At the a learned potential, Reuss's bound at 300 K, on a structure that the potential relaxed and DFT didn't level, SnCu (P63/mmc, #194) shows a MLFF Reuss bound on the bulk modulus at T = 300 K of 83.0 GPa. According to r2SCAN+U, at 0 K, by one route, MoInO3 (R3c, #161) has a Psp of 72.3 μC/cm².